Simulation summary

With PBEsol on HSE06 geometries, we obtain for a H interstitial complexed with a Mg substitutional on Al in alpha-Al₂O₃ (charge -1, spin 1/2, about C3 symmetry, nucleus: Al with 6 O at 1.86 to 1.98 Å, 2.77 Å from the atom with the most spin, mean of 3 alike) (remark: this charge is never the stable one) a ²⁷Al C_Q of -3.73 MHz and a ∫(ρ↑ − ρ↓) dV over the atom's Voronoi cell of 0.000 electrons.